* Ca2GdSbO6 (space group Pc): r²SCAN site moments (Gd) 6.86 μB
* Ti₄N (space group Cmmm): r²SCAN unscreened plasma energy of free electrons 2.73 eV, least unscreened plasma energy over polarisations 2.25 eV, lowest plasmon 15.51 eV, sunlight absorbed by an opaque piece 45 %, daylight through a 10 nm film 21 %, width of hyperbolic range 0.00 eV
* FeF₆ (space group C2/c): r²SCAN+U+rVV10 magnetisation 0.49 T
* TaPt₈Zn₂ (space group C2/m): r²SCAN volume 15 Å³ per atom
* Hf₄FeCuP₂ (space group Pm): r²SCAN net moment 0.0 μB per atom
* Mn₂Pd₆Cu (space group Fmmm): r²SCAN energy of formation -0.3 eV per atom
* Sc₄SnBiTe₂ (space group P2/m): r²SCAN+rVV10 shear modulus 39.6 GPa, Young's modulus 99.0 GPa, Poisson ratio 0.25, density 6.16 g/cm³, hydrostatic bulk modulus 66.2 GPa, universal anisotropy index 0.94
* C₇H₆F₂ (space group P2₁/c): r²SCAN+rVV10 distance to the next valence band 0.00 eV
* SrGa2S4 (space group Cccm): r²SCAN quadrupole coupling size (Ga) 13.8 MHz, highest NQR line (Ga) 7.07 MHz
* Ca₃Au₂Ge₄ (space group C2/m): r²SCAN resistivity times mean free path along worst axis 45.6 ×10⁻¹⁶ Ω m²
* Ce2Pd21Si6 (space group Fm-3m): r²SCAN mean Bader basin volume (Ce) 18.8 Å³, mean Bader basin volume (Pd) 17.1 Å³, mean Bader basin volume (Si) 9.5 Å³
* Tl3La2BiSe6 (space group C2/m): HSE calculated band gap 1.4 eV